crystal & symmetry & case & theory & remark & result \\
\hline
monoclinic In$_2$BiSbS$_2$ & Cm, #8 & -3% uniaxial strain along [010] & rVV10 & - & lowest zone-centre optic mode frequency (negative when imaginary) 39.24 cm-1 \\
MgHfCoGa & F-43m & on the lattice of MgHfRhGa & SevenNet-l3i5 (machine-learned potential) & - & lowest zone-centre optic mode frequency (negative when imaginary) -45.71 cm-1 \\
rhombohedral As$_4$Te$_3$ & R-3m, #166 & at 1.5 GPa & DFT (LDA) & - & lowest zone-centre optic mode frequency (negative when imaginary) 57.18 cm-1 \\
orthorhombic W-Ru-Ir compound WRuIr$_2$ & Cmcm, #63 & - & PET-MAD-S 1.6 (machine-learned potential) & - & lowest zone-centre optic mode frequency (negative when imaginary) 91.92 cm-1 \\
rhombohedral germanium telluride & - & +2.25% shear strain between [0001] and [1-100] & optB88-vdW & - & lowest zone-centre optic mode frequency (negative when imaginary) 95.37 cm-1 \\
orthorhombic lanthanum bismuth arsenide (La$_3$BiAs$_2$) & Immm, #71 & - & DFT-r2SCAN & - & lowest zone-centre optic mode frequency (negative when imaginary) 65.36 cm-1 \\
trigonal Cd$_6$S$_3$SeTe$_2$ & P3m1, #156 & - & DFT-PBEsol & - & lowest zone-centre optic mode frequency (negative when imaginary) 20.28 cm-1; lattice thermal conductivity at room temperature, averaged over x, y and z 2.794 W m⁻¹ K⁻¹; κ$_L$ (⊥ c, 300 K) 3.117 W m⁻¹ K⁻¹; mean κ$_{lat}$ of the monoisotopic crystal at room temperature 2.836 W m⁻¹ K⁻¹ \\
BaGe2 & P-3m1 & - & HISS & - & lowest zone-centre optic mode frequency (negative when imaginary) 102.7 cm-1 \\
Ag2Cu3Zn & P4/mmm & - & DFT-PBEsol & - & lowest zone-centre optic mode frequency (negative when imaginary) 80.08 cm-1 \\
hexagonal tantalum niobium molybdenum phosphide (Ta$_2$Nb$_2$MoP$_5$) & P-6m2, #187 & - & DFT-PBEsol & - & lowest zone-centre optic mode frequency (negative when imaginary) 87.92 cm-1; phonon contribution to the basal-plane electrical resistivity at room temperature 28.27 μΩ·cm; phonon-limited electrical resistivity ρ$_c$ at room temperature 27.05 μΩ·cm; EPC constant λ 0.172; electronic mean free path at room temperature 12.82 nm \\
orthorhombic CdZn$_3$Se$_3$Te & Pmm2, #25 & - & DFT (LDA) & - & lowest zone-centre optic mode frequency (negative when imaginary) 41.23 cm-1 \\
Cd2Sn3O8 & C2/m & at 4.5 GPa & DFT-PBEsol & - & lowest zone-centre optic mode frequency (negative when imaginary) 99.48 cm-1; mean electronic dielectric constant ε$_∞$ 4.440; mean long-wavelength refractive index 2.107 \\
PbSiAs2 & I-42d & - & DFT-PBEsol & - & lowest zone-centre optic mode frequency (negative when imaginary) 32.11 cm-1 \\
RbCaSbI6 & P312 & +1.5% biaxial strain in the (0001) plane & DFT-r2SCAN & - & lowest zone-centre optic mode frequency (negative when imaginary) 15.90 cm-1 \\
tetragonal Nb-Ir-Ni compound Nb$_3$IrNi$_2$ & P4/mmm, #123 & - & PET-OMat-S (machine-learned potential) & - & lowest zone-centre optic mode frequency (negative when imaginary) 77.04 cm-1 \\
monoclinic Na$_2$Au$_2$SnPbO$_4$ & C2, #5 & - & SevenNet-l3i5 (machine-learned potential) & doubtful: it relaxed to a cell whose proportions differ from the given one's by over 8% & lowest zone-centre optic mode frequency (negative when imaginary) 61.36 cm-1 \\